{"formula": "γ-MnO2", "sg": "C2/m", "case": "element: Mn", "xc": "PBEsol+U+V", "mean U_LR [eV]": 7.73, "linear-response inter-site V averaged over the ligands [eV]": 1.39, "d character of the VBM (PBEsol+U+V) [%]": 5}
{"formula": "KYPt₂As₂", "sg": "#194", "case": "ISPIN = 1", "xc": "r²SCAN", "incompressibility [GPa]": 66}